First-principles data

bare W(110) versus amorphous Si3N4 with 4.3 NH2 and 4.3 NH per nm², initial uptake of Mo(CO)6 after the inhibitor pyrrole (100 Pa; a layer with a one-molecule gap in each cell wherever it stays), precursor partial pressure 10 Pa
functional: transition-state theory on r2SCAN+rVV10 (no better than guessing on published processes)
remark: this method missed its lab check on sticking probabilities; first steps on ideal surfaces, not a film's selectivity; one patch of a glass that a learned potential made; the slab has a lower form; this approach missed its lab check on selectivity; uptake on Si3N4 is rough; uptake on W(110) is rough
log10(R_W(110)/R_Si3N4) for uptake at 150 °C: 11.7